noncentrosymmetric orthorhombic Pca2₁ polymorph of HfO₂, epitaxial constraint: polar phase (111), biaxial strain +2%, orientation chosen by lowest energy for this phase / r2SCAN+rVV10 / effective coordination number of Hf: 6.7 / mean bond length of Hf: 2.142 Å / effective coordination number of O: 3.4 / mean bond length of O: 2.141 Å